DFT results

## orthorhombic Pd4Fe10CrV (Cmmm)
vdW-DF2 results
remark: doubtful: it includes the strain energy of another functional's geometry
energy of mixing from CrFe5Pd2 and VFe5Pd2 in the I4/mmm structure: -3.121 meV/atom